First-principles data

Crystal; Symmetry; System; Method; Remark; Result; measured
SrCa3Zr4O12; Pm; -; hybrid DFT (HSE06); -; median ħω of optical transitions 10.06 eV; -
HgZnC4N4S4; P1, no. 1; tellurium atom occupying a sulfur lattice site (TeS), 1 of 8 replaced; DFT (r2SCAN); doubtful; "a 4.781 Å; lattice parameter c 8.219 Å"; -
IrRh (1 1 0); Pmmn, no. 59; d_slab = 11.0 Å; DFT (PBEsol); -; density of states within about 0.2 eV of the Fermi energy 1.251 states/eV per atom; -
FeNb2S6; -; 2D slab; hybrid DFT (HSE06); -; maximum local spin moment 3.005 Bohr magnetons; -
W; Im-3m; Cd substituting for W, 1 in 32; r2SCAN+rVV10; -; density of states within about 0.4 eV of the Fermi energy 0.407 states/eV per atom; -
VGe2 (11-20); P6222, no. 180; d_slab = 6.3 Å; DFT-LDA; doubtful: it includes the strain energy of another functional's geometry; surface energy per unit area 1.61 J m-2; -
Fe2CoNi2 (10-11); R-3m, no. 166; d_slab = 6.4 Å; DFT (PBEsol); -; surface energy per unit area 2.77 J m-2; -
cubic In2Ge2O7; -; strontium atom occupying an indium lattice site (SrIn), 1 of 8 replaced; DFT-LDA; -; "computed largest Eg near the Fermi energy 1.327 eV; computed energy gap between occupied and unoccupied states 0.000 eV"; undoped In2Ge2O7 (C2/m): band gap 4.43 eV
Ga6N5As; Cm, no. 8; neutral nitrogen monovacancy (VN) (site 3 of 5), calculated in a cell of 24 atoms; MVS; -; density of states within about 0.4 eV of the Fermi energy 0.135 states/eV per atom; -
ZrCoSi; P4/nmm, no. 129; -; DFT (PBEsol); without LO-TO splitting; highest phonon wavenumber at q = 0 (without LO–TO splitting) 407 cm^-1; -
PtS2; R-3m, no. 166; 2D slab, N = 3 layers; HSEsol; -; E_vac − E_CBM 4.57 eV; -
LiBa2ReN4; P21/m, no. 11; tungsten atom occupying a rhenium lattice site (WRe), 25% W substitution; HISS; doubtful; computed largest Eg near the Fermi energy 1.869 eV; -
alpha-V2O5; -; manganese atom occupying a vanadium lattice site (Mn(V)), 1 of 8 replaced; hybrid DFT (HSE06); -; "computed energy gap between occupied and unoccupied states 2.820 eV; net spin magnetic moment per cell 2 Bohr magnetons; maximum local spin moment 1.975 Bohr magnetons"; -
La3FeC3; Cmcm; (001) surface, 13.6 Å film; HSE12s; doubtful: it includes the strain energy of another functional's geometry; surface energy per unit area 0.93 J m-2; -
Sn2PtS5Se; -; neutral tin monovacancy (VSn) (next to 6 S) in a sheet, 27-site supercell, all Δμ = 0 relative to the elemental phases; DFT-LDA; doubtful: it includes the strain energy of another functional's geometry; formation energy 4.79 eV; -
MnAl5; P-62m; (10-10) surface, 4.0 Å film; DFT (r2SCAN); -; surface energy per unit area 1.12 J m-2; -
ScPdIn2 (1 1 0); C2/m, no. 12; d_slab = 4.5 Å; DFT (r2SCAN); doubtful; density of states within about 0.2 eV of the Fermi energy 0.660 states/eV per atom; -
V6MnIn; Pm-3; neutral V vacancy, 32-atom cell; DFT (r2SCAN); -; density of states within about 0.4 eV of the Fermi energy 1.041 states/eV per atom; -
Ti6NbMoCo4; I4/mmm, no. 139; -; WC; -; density of states within about 0.4 eV of the Fermi energy 1.052 states/eV per atom; -
cubic Mo4GaSe8; -; iron atom occupying a gallium lattice site (FeGa), 1 of 4 replaced; r2SCAN+rVV10; -; "density of states within about 0.4 eV of the Fermi energy 0.458 states/eV per atom; spin polarization ratio near the Fermi energy -14.52 %; net spin magnetic moment per cell 8.809 Bohr magnetons; maximum local spin moment 3.622 Bohr magnetons"; -
PtTe; P42/mmc; (101) surface, 13.6 Å film; DFT-LDA; doubtful: it includes the strain energy of another functional's geometry; surface energy per unit area 0.63 J m-2; -
Nb5Cr4Al (1 1 0); P4/mmm, no. 123; d_slab = 8.8 Å; hybrid DFT (HSE06); -; computed E_gap 0.00 eV; -
CrAl4; -; (101)-cut slab, ~12 Å thick ({215} of the parent tetragonal lattice), outermost Al replaced by Ga; hybrid DFT (HSE06); doubtful; E_vac − EF 4.25 eV; -
CeAgPb; P63mc, no. 186; -; PET-OMat-S (machine-learned potential); -; V/N 27.2 Å³/atom; -